Q: What does WC give for SnGe2SiSe7S (No. 1) (remark: doubtful: it includes the strain energy of another functional's geometry)?
A: The mixing enthalpy with respect to P2 SnGe2SiSe8 and P2 SnGe2SiS8 is -2.567 meV atom⁻¹.